Task: estimate the PBEsol result for Cu3 Pd1 (space group P63/mmc).
Answer: formation energy -0.1 eV/atom

Task: estimate the PBEsol result for Ge1 O8 Si2 Ti1 (space group Immm) (under biaxial strain of +1.6% in the (001) plane) (remark: without LO-TO splitting).
Answer: highest Γ-point phonon frequency 864 1/cm